Simulation summary

Calculations on Ti₃SiC₂ in P6₃/mmc with r2SCAN meta-GGA yield a formation enthalpy of -0.96 eV atom⁻¹.